Computed values

Task: estimate the PBEsol result for the O$_\text{i}$–v$_\text{Al}$ pair in Al$_8$Mo$_3$ (C2/m, no. 12) (V_Al(4i) whose nearest Al neighbor lies at 2.65 Å, β = 101°) (remark: not checked against measurements).
Answer: formation energy relative to the most stable O site in the extreme Al-rich limit, where a native defect has zero formation energy 2.98 eV, formation energy relative to the most stable O site in the extreme Mo-rich limit, where a native defect has zero formation energy 0.73 eV and relative formation energy of O (most stable site = 0) at chemical potentials midway between the two limits 1.31 eV

Q: What does B2GP-PLYP-D3(BJ)//ωB97X-D3(BJ) give for the gas-phase dissociative electron attachment e⁻ + Pd(OH)(dmap) → Pd(OH)⁻ + dmap (dmap: 1-dimethylamino-2-propoxo) (remark: not checked against measurements)?
A: The thermochemical onset at 0 K is 1.82 eV.

Q: What does HSE06 on r2SCAN geometries give for a Zn atom (bonded to 3 O; to 4 O without the defect; 1.97 Å from the defect) at an O vacancy holding one H (charge -1; as H on metal; the missing O was bonded to 1 Ga and 3 Zn; nearest metals Zn at 1.5 Å, Ga at 1.7 Å, Zn at 2.0 Å, Zn at 2.3 Å and Ga at 3.5 Å) in amorphous 1:3:6 indium-gallium-zinc oxide (remark: such values missed their lab check; a learned potential made the glass; metals trap two of the electrons, and in HSE06 such forms are almost never as stable as charge +1)?
A: The QCC C_Q for Zn-67 is 18.4 MHz.

Q: What does rev-vdW-DF2 on r2SCAN+rVV10 geometries give for one Si atom on free-standing monolayer h-BN with a four-atom hole (one N and its three neighbours) (remark: barely checked against measurements)?
A: The adsorption energy at the most favorable site (isolated-atom reference, positive if exothermic) is 7.83 eV and the ΔE vs a pristine-sheet adatom (deepest site) is -7.06 eV.

Q: What does PBE0-D3(BJ)//ωB97X-D3(BJ) give for the entrance-channel complex of the gas-phase MoBr$_4$ + SiHCl$_3$ → Mo(SiCl$_3$)Br$_3$ + HBr silylation (triplet state) (remark: not checked against measurements)?
A: The enthalpy relative to the separated reactants at 298 K is -8.6 kJ/mol.

Q: What does DD-PBE0 on HSE06 geometries give for the Li$_\text{Mg}$ defect in rock salt magnesium oxide (charge 0, spin 1/2, about C4v symmetry, nucleus: Mg with 6 O at 2.01 to 2.21 Å, 2.21 Å from the atom with the most spin) (remark: HSE06, which gave the structure, may spread the hole too far; the isotropic part lacks core polarization)?
A: The isotropic HFCC of magnesium-25 is 6.29 MHz and the anisotropic ²⁵Mg hyperfine coupling constant b (A∥ = a + 2b) is -0.80 MHz.

Q: What does r²SCAN give for B on Ga's site next to interstitial N in wurtzite GaN (P63mc) (charge +3, Cs symmetry, local vibrational mode: the 13th highest of 13, in a phonon gap) (remark: its lab check passed, but had no case like this)?
A: The harmonic frequency ω is 357 cm^-1 and the mode wavenumber in the harmonic approximation (defect B as B-10 rather than B-11) is 358 cm^-1.

Task: estimate the r2SCAN+rVV10//rev-vdW-DF2 result for AlH2(CH3) adsorbed on Al/Cu-terminated η2-CuAl(001) (axes b < c < a) (remark: the same calculation in rev-vdW-DF2 missed its lab check).
Answer: ΔE$_{ads}$ (negative for stable adsorption) -2.47 eV and formation energy relative to Al(s), CH$_4$(g) and H$_2$(g) -0.72 eV

Task: estimate the HSE06 result for polar orthorhombic (Pca21) ZrO$_2$ with Ge on 6.25% of the cation sites and Ce on 6.25% of the cation sites (0 GPa, Zr$_{28}$Ge$_2$Ce$_2$O$_{64}$ quasirandom supercell, single configuration) (remark: not checked against measurements; the polar phase is strongly distorted; uncertain, as one strain is very soft).
Answer: B$_{VRH}$ 170 GPa and arithmetic mean of the Voigt and Reuss shear moduli 56 GPa

Task: estimate the PBEsol on HSE06 geometries result for the Ca$_\text{Hf}$–W$_\text{Hf}$ pair in monoclinic hafnium oxide (spin-1/2 center with charge +1 and roughly C1 symmetry) (remark: this charge is never the stable one).
Answer: net spin magnetization summed over all Ca sites 0.00 electrons, net spin magnetization summed over all Hf sites -0.04 electrons, net spin magnetization summed over all O sites 1.04 electrons and net spin magnetization summed over all W sites 0.00 electrons

Task: estimate the r2SCAN + T-matrix and Boltzmann transport result for the B$_\text{Se}$ defect in sphalerite zinc selenide (q = -1, 2S = 2, no scattering by free electrons or holes) (remark: this method missed its lab check on dopants that give free carriers; the defect's scattering is probably a little low; leaves out scattering by the defect's spin or reorientation).
Answer: κ$_L$ at 300 K with 1 × 10¹⁷ defects/cm³ 18.2 W/(m·K), κ$_{lat}$(300 K) at a defect concentration of 1×10¹⁸ cm⁻³ 18.1 W/(m·K), κ$_L$ at 300 K with 1 × 10¹⁹ defects/cm³ 17.6 W/(m·K), lattice contribution to the thermal conductivity at 300 K with 1 × 10²⁰ defects per cm³ 14.1 W/(m·K) and lattice thermal conductivity κ$_L$ (300 K, 1e21 defects/cm³) 7.26 W/(m·K)

Q: What does LC-ωPBE-D3(BJ)/SMD//B3LYP-D4 give for hydrolysis of the Ta–O bond in the Ta$_2$O$_5$ cluster model TaO(OH)$_2$-OTaO(OH)$_2$ by H2O in aqueous solution (+4 explicit H2O, pure H2O, hydrolysis) (remark: this method missed its lab check; includes the metal's uptake of water; the metal may hold too few waters; forms with a further bridge, which can be much lower, were left out)?
A: The ΔG$_{RC}$ relative to isolated reactants (T = 25 °C) is -105.7 kJ/mol, the G(TS) − ΣG(isolated reactants) for Ta–O bond cleavage at 25 °C is -39.8 kJ/mol and the Gibbs energy ΔG of the post-reactive complex relative to the reactants at infinite separation (25 °C) is -67.5 kJ/mol.

Q: What does r²SCAN give for an In atom (bonded to 6 O; 3.48 Å from the defect) at an O vacancy (charge +2; the missing O was bonded to 2 In and 1 Ga; nearest metals Ga at 2.1 Å, In at 2.4 Å, In at 2.4 Å, Zn at 2.9 Å and In at 3.5 Å) in amorphous In-Ga-Zn oxide (In:Ga:Zn = 10:1:1) (remark: not checked against measurements; a learned potential made the glass; without the cell's charged background, about 0.2 eV higher per unit of positive charge; with the core hole its sign may differ)?
A: The ΔE$_B$(In 1s, initial state) with respect to the pristine-film In average is -0.37 eV and the initial-state In 1s core-level shift (CLS) from the same atom's binding energy in the pristine structure is -0.03 eV.

Q: What does PBEsol on HSE06 geometries give for the Y$_\text{Al}$–v$_\text{Al}$ pair in w-aluminum nitride (charge 0, spin 3/2, about Cs symmetry, nucleus: Al with 4 N at 1.87 to 1.88 Å, 1.88 Å from the atom with the most spin, mean of 2 alike)?
A: The net spin within the atom's Voronoi cell is 0.002 electrons.

Q: What does r²SCAN give for the N$_\text{O}$–v$_\text{In}$ pair in IGZO (P2/m, no. 10) (row-ordered Ga/Zn, charge state +1, C1 symmetry) (remark: the defect has a further local mode, which wasn't calculated)?
A: The average distance between the defect N atom and 2 neighboring O atoms is 1.386 angstrom and the total spin moment m$_{spin}$ is 1 μB.

Task: estimate the r²SCAN result for an ordered alloy with rhodium at a site fraction x = 1/16 on the tungsten sublattice of tungsten (Im$\bar{3}$m, no. 229) (neutral W$_{15}$Rh supercell, space group Pm-3m, uniaxial tension along [100], transverse stresses relaxed).
Answer: stored elastic energy at 1% elongation 1.9 meV atom⁻¹, stored elastic energy at 2.5% elongation 11.2 meV atom⁻¹, stored elastic energy at 5% elongation 41.5 meV atom⁻¹, stored elastic energy at 7.5% elongation 85.8 meV atom⁻¹, stored elastic energy at 10% elongation 139.1 meV atom⁻¹ and stored elastic energy at 12.5% elongation 196.4 meV atom⁻¹